| Formula | Case | Functional | Remark | Energy above the bulk P42/mnm rutile phase [meV per cation] | Excess energy of the underlying bulk polymorph over bulk rutile (P42/mnm) [meV per cation] |
|---|---|---|---|---|---|
| I41/amd TiO2 (anatase) as a freestanding (100) slab 8 cation layers thick | relaxed in-plane lattice parameters, as-cut surface areas, clean surfaces | LDA on r2SCAN+rVV10 geometries | not checked against measurements; these methods wrongly put other TiO2 phases below rutile | 206.9 | -35.8 |